{"compound": "NdOF", "space_group": "Pnma, #62", "system": "(100) slab", "method": "r2SCAN+rVV10", "remark": "4f levels left out", "ionization energy [eV]": 6.16}
{"compound": "NaKO2", "space_group": "P6_3/mmc, #194", "system": "(10-11) slab", "method": "r2SCAN", "ionization energy [eV]": 1.81}
{"compound": "InBiTe2", "space_group": "R-3m, #166", "system": "(0001) slab", "method": "r2SCAN+rVV10", "ionization energy [eV]": 4.28}
{"compound": "HfSi2O6", "space_group": "C2/c", "system": "(110) surface", "method": "r2SCAN", "ionization energy [eV]": 7.21}
{"compound": "TlCs2Sb3As4", "space_group": "P2_12_12_1, #19", "system": "(110) slab", "method": "r2SCAN+rVV10", "ionization energy [eV]": 3.56}
{"compound": "LiMgScWN4", "space_group": "Pc", "system": "(010) surface", "method": "r2SCAN", "ionization energy [eV]": 4.81}
{"compound": "wolframite-type MgMoO4", "space_group": "P2/c", "system": "(010) surface", "method": "r2SCAN", "ionization energy [eV]": 7.18}
{"compound": "NdLuSc2O6", "space_group": "Ibca", "system": "(111) surface", "method": "r2SCAN", "remark": "4f levels left out", "ionization energy [eV]": 5.70}